With DFT-PBEsol, we obtain for W2GeSiO8 (C2/m, #12) a calculated energy band gap of 0.0 eV. With DFT-PBE, we obtain for KLiTa2O6 (R3, #146) (uniaxial strain ε = +3% along [0001]) a calculated energy band gap of 2.9 eV. With DFT-PBEsol, we obtain for CuFe2Co2Ni7 (P-4m2, #115) a calculated energy band gap of 0.0 eV. With HSE06@PBE, we obtain for Na5LiS6 (Amm2, #38) (under 2 GPa) a calculated energy band gap of 1.7 eV. With GW (G0W0@PBE), we obtain for LiOH (P4/nmm, #129) (uniaxial strain ε = -1.6% along [110]) a calculated energy band gap of 7.5 eV. Calculations on ZrRuN2 (R-3m, #166) with WC yield a calculated energy band gap of 0.4 eV. With HSE06@PBE, we obtain for Cd4Zn2S3Se3 (P3m1, #156) (+3% [11-20]/[0001] shear strain) a calculated energy band gap of 1.6 eV. With PBE+D3(BJ), we obtain for InAlN2 (Pmn21) a calculated energy band gap of 1.1 eV. Measurements on Al0.5In0.5N (alloy, wurtzite, P63mc) find an optical gap of 2.56 eV (film, sputtered on sapphire, degenerate n-type 10^20-10^21 cm-3, Burstein-Moss shifted). Calculations on In3ScAl2N6 (P31m, #157) (uniaxial strain ε = -2.4% along [11-20]) with HSEsol yield a calculated energy band gap of 2.1 eV. Calculations on a two-dimensional structure of InScSe3 with HSEsol yield a calculated energy band gap of 2.0 eV. Calculations on Sr2TiSnO6 (I4/m, #87) (-4.5% equibiaxial strain in (100)) with PBE0 yield a calculated energy band gap of 5.8 eV. Calculations on TaVNb2S10 (Cm, #8) with LDA+U yield a calculated energy band gap of 0.0 eV.